DFT results

| formula | symmetry | system | method | remark | interaction energy of the pair (negative for attraction) [eV] |
|---|---|---|---|---|---|
| CaSb7Te6 | R3m | large pair separation | DFT-LDA | doubtful: it includes the strain energy of another functional's geometry | 1.912 |
| Au16Al7Ge | Cmmm | middle one of the dopant pairs | HSE06 hybrid DFT | doubtful: it includes the strain energy of another functional's geometry | -0.049 |